Calculated properties

crystal; space group; system; theory; remark; result
reaction Co(tmeda)Cl2(g) + 4/21 O3(g) → Co(s) + 6/7 tmeda(g) + 2/7 HCN(g) + 4/7 CO(g) + 2 HCl(g); -; tmeda: tetramethylethylenediamine; ωB97M(2) with measured sublimation enthalpies; the same calculation in ωB97M-V missed its lab check; reaction enthalpy at 298 K 1.01 eV
amorphous indium gallium oxide with an atomic In:Ga ratio of 1:2; -; O atom (bonded to 1 In and 2 Ga at 1.87 to 2.12 Å), defect-free, melt-quenched sample 3; r2SCAN with semicore states; "such values missed their lab check; a learned potential made the glass"; C_Q(¹⁷O) 6.03 MHz
amorphous In-Ga-Zn-O (In:Ga:Zn = 1:2:1); -; "O atom (bonded to 1 In, 1 Ga and 1 Zn; 2.87 Å from the defect) at interstitial H (charge -1; as H on metal; nearest metals Zn at 1.7 Å, Ga at 1.9 Å, Zn at 2.4 Å, Ga at 2.5 Å and In at 3.4 Å)"; HSE06 on r2SCAN geometries; "such values missed their lab check; a learned potential made the glass; usually not the lowest form at this charge"; C_Q(¹⁷O) 3.95 MHz
CH3CCH3 adsorbed on Al-terminated NiAl(100); -; -; rev-vdW-DF2; -; "sum of net atomic Bader charges over the adsorbate -1.34 e; adsorption-induced work function shift Δφ for a surface area of 1.0 nm² per adsorbate -0.13 eV; upper end of the adsorbate's harmonic vibrational spectrum 2919 cm⁻¹"
4H-silicon carbide; -; P_C–B_C, 4H polytype, charge +1, spin 1/2, on the quasi-cubic site of C and the quasi-cubic site of C, about C1 symmetry, nucleus: Si with 2 C at 1.84 to 1.85 Å, 1 B at 1.93 Å and 1 P at 2.17 Å, 1.93 Å from the atom with the most spin; r2SCAN on HSE06 geometries; -; integrated spin magnetization in the atom's Voronoi volume 0.040 electrons
baddeleyite-type hafnia; -; Cu_i–La_Hf, charge +1, spin 1/2, about C1 symmetry, nucleus: Hf with 7 O at 2.06 to 2.21 Å and 1 Cu at 2.56 Å, 2.56 Å from the atom with the most spin; PBEsol on HSE06 geometries; "hardly checked against measurements for such a metal; the isotropic part lacks core polarization"; "isotropic component of the ¹⁷⁷Hf hyperfine tensor -5.33 MHz; ¹⁷⁷Hf dipolar HFC A_dip (A∥ = A_iso + 2A_dip) -0.22 MHz"
amorphous indium zinc oxide with an atomic In:Zn ratio of 1:1; -; O atom (bonded to 1 In and 3 Zn at 1.91 to 2.21 Å), defect-free, melt-quenched sample 5; r2SCAN with semicore states; "such values missed their lab check; a learned potential made the glass"; C_Q(¹⁷O) 2.05 MHz
gas-phase formation of TaCl2I3 and CH4 from Ta(CH3)Cl2I2 and HI by protonolysis; -; -; PW6B95-D3(BJ)//ωB97X-D3(BJ); the same calculation in ωB97M-V missed its lab check on activation energies; ΔH‡(298 K) relative to separated reactants on the singlet surface 24.4 kJ/mol
vanadium disilicide (VSi2); P6_222; point defect N_i, ground-state configuration, N adjacent to 2 Si and 3 V; DFT (r2SCAN); -; "d_min(N-Si) 1.71 Å; d_min(N-V) 1.87 Å; N offset from the nearest ideal Si position 1.39 Å"
fourth transition state in the aqueous cleavage of the Si-N bond of Si(OH)3-NHSiH3 (a cluster model of silicon nitride) by water; -; "4 further explicit waters, in pure water, associative path; at this point: Si-N breaks"; B3LYP-D4/C-PCM; -; "Si–N distance to the leaving group 2.372 Å; unsigned wavenumber of the imaginary mode 175 cm⁻¹"
gaseous SiMe2F(NHSiMe3); -; name: fluorodimethyl(trimethylsilylamino)silane; binary-encounter-Bethe (BEB) theory on G0W0 levels//ωB97X-D3(BJ); this method missed its lab check; peak electron-impact TICS 25.4 Å²
an O vacancy with added S near the interface of amorphous SiO2 on amorphous InGaZnO4; -; 5.6 Å into the amorphous SiO2 from interface 1; TASK; "one site in one model; the same calculation in HSE06 missed its lab check"; +1/0 trap level above the valence band edge of amorphous InGaZnO4 1.42 eV